Simulation summary

Calculations on the (1 0 1) surface of BiIn3Te2 [I4/mmm] (top layer Bi, then In and, on the other side, top layer In, then Te, In and Te) with r²SCAN+rVV10 yield an averaged surface energy E_surf of 0.56 J/m^2 and a mean tensile surface stress τ (in-plane average) of 0.6 N/m. Calculations on magnesium incorporated on the copper sublattice (Mg_Cu) in delafossite LaCuO2 [R-3m] with r²SCAN with HSE06 band edges yield a zero-phonon line for hole capture in charge state 0 of 2.65 eV, a Franck–Condon relaxation energy on hole trapping by the 0 charge state of 0.54 eV, a mean phonon energy of the q → q + 1 hole-capture transition with q = 0 of 58 meV, a classical activation barrier to radiationless hole capture at a centre of charge 0 of 2.07 eV, a PL peak position for radiative hole capture by the 0 charge state of 2.11 eV and an emission linewidth at 300 K for hole capture by the 0 charge state of 0.46 eV. Calculations on the (01-12) surface of Rb4CdBr6 [R-3c] (top layer Br, then Rb, from the bulk band edges) with r²SCAN+rVV10 yield an electron affinity (EA) of 3.47 eV. With DFT (r2SCAN), we obtain for the (1 1 0) surface of Gd3Y13O24 [C2] (top layer Y, then GdY2O6 and, on the other side, top layer O, then YO) an averaged surface energy E_surf of 1.33 J/m^2, an offset of occupied surface levels above the VB edge of 0.36 eV, an unoccupied surface-state position below the conduction band edge of 0.70 eV and a mean tensile surface stress τ (in-plane average) of 0.3 N/m. With DFT (r2SCAN), we obtain for the (10-10) surface of LaPd6Ga4 [P-6m2] (top layer a half-occupied layer of La, then Pd) an E_vac − EF of 3.67 eV. With r²SCAN+rVV10 with HSE06 band edges, we obtain for barium incorporated on the potassium sublattice (Ba_K) in KLi2AsSe4 [I-42m] (remark: further charges may be stable) a charge-state transition level (+1/0) referenced to the VBM of 1.67 eV and a charge-state transition level (+1/0) under the CBM of 0.12 eV. Calculations on the (0001) surface of YCo(CN)6 [P6_3/mmc] (top layer a half-occupied layer of Co, then 3 C, from the bulk band edges) with hybrid DFT (HSE06) yield an electron affinity (EA) of 2.53 eV. With DFT (r2SCAN), we obtain for the (101) surface of SrCu2Ge2 [I4/mmm] (ending in half a plane of Sr over Cu) an E_vac − EF of 2.48 eV. With r²SCAN with HSE06 band edges, we obtain for interstitial Co in CoSbS3 [Pnma] (remark: further charges may be stable) a 0–0 transition energy for electron capture starting from charge state +2 of 0.73 eV, a relaxation energy E_rel (electron capture, initial charge +2) of 0.14 eV, a mean phonon energy ħω for electron capture at q = +2 of 28 meV, a classical energy barrier to non-radiative electron capture by the defect in charge state +2 of 0.65 eV, an Eem (radiative e⁻ capture, initial charge +2) of 0.59 eV and a full width at half maximum of the emission band at 300 K for electron capture at charge +2 of 0.21 eV. Calculations on a barium-on-lanthanum antisite defect (Ba_La) in BaLa2O4 [Fd-3m] with r²SCAN with HSE06 band edges (remark: further charges may be stable) yield a full width at half maximum of the emission band at 300 K for electron capture at charge 0 of 0.55 eV. With r²SCAN+rVV10 with HSE06 band edges, we obtain for S on Si's site in Ac3Si2S8I [C2/c] (remark: further charges may be stable) a charge-state transition level (+2/+1) referenced to the VBM of 1.18 eV, a charge-state transition level (+2/+1) under the CBM of 2.83 eV, a charge-state transition level (+1/0) referenced to the VBM of 1.28 eV, a charge-state transition level (+1/0) under the CBM of 2.72 eV, a charge-state transition level (0/−1) referenced to the VBM of 1.86 eV and a charge-state transition level (0/−1) under the CBM of 2.15 eV. Calculations on the (0 0 1) surface of Ru4Si3 [Pnma] (top layer RuSi, then RuSi and Ru) with DFT (r2SCAN) yield a displacement of surface silicon atoms away from the middle of the slab of -0.14 Å and a displacement of surface ruthenium atoms away from the middle of the slab of -0.31 Å. Calculations on the (0 0 1) surface of Ba2Bi3 [Immm] (top layer Ba, then 3 Bi) with r²SCAN+rVV10 yield a displacement of surface barium atoms away from the middle of the slab of -0.36 Å. With DFT (r2SCAN), we obtain for the (1 2 -1) surface of Y2Co3Si5 [C2/c] (top layer Y2Co3Si5, then Y2Co3Si5) a surface energy of 1.80 J/m^2. With hybrid DFT (HSE06), we obtain for the (110) surface of Ba2PdO3 [Immm] (ending in half a plane of O over Ba2PdO2, from the bulk band edges) an IP of 4.38 eV. With DFT (r2SCAN), we obtain for the (1 1 0) surface of cubic LuCu5 (top layer a half-occupied layer of Cu, then LuCu3) an average surface stress (fxx + fyy)/2 (positive in tension) of 1.2 N/m.